DFT results

We ran PBEsol on monoclinic CaSbO2Cl (#11) and found that its electron band mass is 0.82 m₀.
When monoclinic La3K3S3TeSe2 (#8) is calculated with PBEsol+D3(BJ) (remark: doubtful), the electron band mass is 0.67 m₀.
We ran MS2 on hexagonal ScTeH (#187) and found that its electron band mass is 0.34 m₀.
We ran rVV10 on Sb2O2S (P21/m) and found that its electron band mass is 0.51 m₀.
We ran LDA+U on monoclinic Mg5S2SeTe2 (#8) and found that its electron band mass is 0.19 m₀.
We ran r²SCAN on cubic Mg3Sr5Ge4 (#215) and found that its electron band mass is 0.18 m₀.
When SnGeSi2O8 (C2/m) is calculated with r²SCAN+rVV10, the electron band mass is 0.33 m₀.
When rhombohedral Ga3BP4 (#160) is calculated with r²SCAN, the electron band mass is 0.24 m₀.
We ran r²SCAN on orthorhombic B5N3PAs (#44) and found that its electron band mass is 0.34 m₀.
We ran PBEsol on monoclinic Cd2Si2P3Sb (#5) and found that its electron band mass is 0.19 m₀.
When CsNaTe (P-6m2) is calculated with AM05, the electron band mass is 0.24 m₀.
We ran r²SCAN+D3(BJ)-ATM on monoclinic Fr2PI3Br2 (#8) (remark: doubtful) and found that its electron band mass is 0.62 m₀.
When tetragonal Ca4CsP2As (#123) is calculated with MGGAC, the electron band mass is 0.74 m₀.
We ran GAM on orthorhombic PtSrO3 (#63) and found that its electron band mass is 1.36 m₀.
When rhombohedral Cu2MgSe2 (#166) is calculated with r²SCAN, the electron band mass is 0.09 m₀.
We ran r²SCAN on RbAgTe (P-6m2) and found that its electron band mass is 0.10 m₀.